DFT results

crystal	system	method	Bader charge of the Ti atom in charge state +4 [e]	Bader charge of the Ti atom in charge state +3 [e]
rutile tin dioxide	titanium interstitial defect	r2SCAN	2.30	2.01